Calculated properties

formula  space group  method  unit-cell parameter a [Å]  unit-cell parameter b [Å]  c-axis lattice parameter [Å]
orthorhombic LiH2SeI  Pmma, no. 51  DFT-PBEsol  7.373  4.241  6.453